DD-PBE0 on HSE06 geometries predicts that a nearest-neighbor P(Si)–H(i) pair in beta-silicon nitride (charge +1, spin 1/2, about C1 symmetry, nucleus: N with 3 Si at 1.73 to 1.75 Å, 2.41 Å from the atom with the most spin) (remark: this charge is never the stable one) has an isotropic hyperfine parameter A_iso of ¹⁴N of 5.61 MHz, a nitrogen-14 anisotropic hyperfine parameter (A∥ − a)/2 of 2.85 MHz, an e²Qq/h (¹⁴N) of -2.35 MHz and an atomic spin population (Voronoi partitioning) of 0.046 electrons.